Task: estimate the DFT-HSE06 result for the (100) surface of CaHfS3 (space group Pnma) (7.0 Å film).
Answer: theoretical bandgap 2.92 eV

Q: What does DFT-HSE06 give for a (001) thin film of Sc3Se (about 8 Å thick, with Al for the outermost Sc)?
A: The theoretical bandgap is 0.00 eV.

Q: What does DFT (LDA) give for AlIn2GaSe2S2 (space group Cm, no. 8)?
A: The theoretical bandgap is 1.44 eV.

Q: What does DFT-HSE06 give for Pd6BC (space group P312)?
A: The theoretical bandgap is 0.00 eV.

Q: What does DFT-r2SCAN give for a (010) slab of Au3Cu2In (space group Cmmm, no. 65) (6.5 Å film)?
A: The theoretical bandgap is 0.00 eV.

Q: What does DFT (LDA) give for a (010) slab of VNiGe (space group P2_1/m, no. 11) (6.1 Å film)?
A: The theoretical bandgap is 0.00 eV.

Task: estimate the DFT-HSE06 result for a (100) slab of Ni3Ge (space group I4/mmm, no. 139) (9.0 Å film).
Answer: theoretical bandgap 0.00 eV

Task: estimate the TM result for a (110) thin film of MoP (about 8 Å thick, with As for the outermost P).
Answer: theoretical bandgap 0.00 eV

Task: estimate the DFT-HSE06 result for a (111) film of Cs2MnBr6 (about 12 Å thick (on the ordered crystal's own axes), with Tl for the outermost Cs).
Answer: theoretical bandgap 1.37 eV

Q: What does WC give for PbGe3SSe3 (space group Cm, no. 8)?
A: The theoretical bandgap is 0.17 eV.

Q: What does PBE0-1/3 give for Al2BNAsP (space group Cm, no. 8)?
A: The theoretical bandgap is 2.16 eV.

Task: estimate the DFT-HSE06 result for a (11-20) slab of Co2AuCu3Sn6 (space group P312, no. 149) (10.6 Å film).
Answer: theoretical bandgap 0.00 eV

Task: estimate the DFT-HSE06 result for Co2In3 (space group P-3m1, no. 164).
Answer: theoretical bandgap 0.00 eV

Task: estimate the LDA+U result for K2VCl3F (space group Immm) (remark: not the ground state).
Answer: theoretical bandgap 1.73 eV

Q: What does HISS give for a (100) slab of D022 MoNi3 (7.1 Å film)?
A: The theoretical bandgap is 0.00 eV.

Q: What does DSH give for YMoN3 (space group C2/c, no. 15)?
A: The theoretical bandgap is 3.20 eV.

Q: What does SCAN+rVV10 give for a (100) slab of VRuAg2 (space group P4/nmm, no. 129) (8.8 Å film)?
A: The theoretical bandgap is 0.00 eV.

Q: What does DFT-PBEsol give for a (110) slab of Ti3CoPd2 (space group P4/mmm, no. 123) (7.9 Å film)?
A: The theoretical bandgap is 0.00 eV.

Q: What does r2SCAN-L give for HfAuAl (space group P-6m2, no. 187)?
A: The theoretical bandgap is 0.00 eV.

Task: estimate the DFT-HSE06 result for Pd2Ge2SeS (space group P2_1, no. 4).
Answer: theoretical bandgap 0.17 eV

Task: estimate the HSEsol result for a (110) slab of MnNiN2 (space group I-42d, no. 122) (9.0 Å film).
Answer: theoretical bandgap 0.00 eV

Q: What does DFT-HSE06 give for GaAlSTe2 (space group Cc, no. 9)?
A: The theoretical bandgap is 2.75 eV.

Task: estimate the DFT-HSE06 result for a (100) slab of Zr5Ru (space group C2/m, no. 12) (10.2 Å film).
Answer: theoretical bandgap 0.00 eV

Task: estimate the HSE12s result for Hf3V3Nb2Co4 (space group I4/mmm, no. 139).
Answer: theoretical bandgap 0.00 eV

Q: What does vdW-DF2 give for CdBeHg2Te4 (space group I-42m, no. 121)?
A: The theoretical bandgap is 0.00 eV.

Q: What does vdW-DF-cx give for a (110) slab of TiNb (space group P4/mmm, no. 123) (9.7 Å film)?
A: The theoretical bandgap is 0.00 eV.

Task: estimate the optB88-vdW result for Ta2Ru3Al (space group P4/mmm, no. 123).
Answer: theoretical bandgap 0.00 eV

Q: What does DFT-PBEsol give for GaAl2BP4 (space group P3m1, no. 156)?
A: The theoretical bandgap is 0.75 eV.

Task: estimate the DFT-HSE06 result for a (110) slab of Si2CGe (space group Fmm2, no. 42) (8.1 Å film).
Answer: theoretical bandgap 0.26 eV

Q: What does r2SCAN+SOC give for the (110) surface of Ir4Rh (space group I4/m) (12.8 Å film)?
A: The theoretical bandgap is 0.00 eV.

Q: What does AM05 give for a (100) film of BaAg2GaGe (about 9 Å thick (on the ordered crystal's own axes), with Cu for the outermost Ag)?
A: The theoretical bandgap is 0.00 eV.

Task: estimate the HLE17 result for pyrite-type PbO2.
Answer: theoretical bandgap 0.00 eV
Measurements on PbO2 (β, P42/mnm) find an optical gap of 1.7 eV.